First-principles data

* ZrTi3O8 [Cm], +3% uniaxial strain along [100]: PW91 elastic strain energy 3.077 meV atom⁻¹, uniaxial stress σ (positive in tension) 2.483 GPa
* Mo$_6$PtAl [Pm-3, no. 200], [110] axis strained uniaxially by +1.5%: EAM (force field) elastic strain energy 2.866 meV atom⁻¹, uniaxial stress σ (positive in tension) 3.808 GPa
* Si6C [R3m], -1.5% uniaxial strain along [11-20]: Tersoff (force field) elastic strain energy 2.131 meV atom⁻¹, uniaxial stress σ (positive in tension) -2.699 GPa
* Zn2SeTe [P3m1], +3% shear strain between [1-100] and [0001]: GGA-PBEsol elastic strain energy 1.464 meV atom⁻¹, shear stress σ$_s$ 0.617 GPa
* MoSe$_2$, sheet, uniaxial strain of +1% parallel to the shortest primitive vector: PET-MAD-S 1.6 (machine-learned potential) elastic strain energy 0.928 meV atom⁻¹, uniaxial stress as force per unit width (positive for tension) 0.944 N/m
* LiBS$_2$ [P3m1, no. 156], [0001] axis strained uniaxially by +2%: rev-vdW-DF2 elastic strain energy 2.168 meV atom⁻¹, uniaxial stress σ (positive in tension) 2.251 GPa
* Pt$_8$GeSi$_7$ [Pm, no. 6], biaxially strained by +1.5% in the (100) plane: SevenNet-0 (machine-learned potential) elastic strain energy 2.596 meV atom⁻¹, mean biaxial stress (tension positive) 1.769 GPa
* MgCdZnO$_3$ [Imm2, no. 44], [100] axis strained uniaxially by -1.5%: GGA-PBE elastic strain energy 1.044 meV atom⁻¹, uniaxial stress σ (positive in tension) -1.505 GPa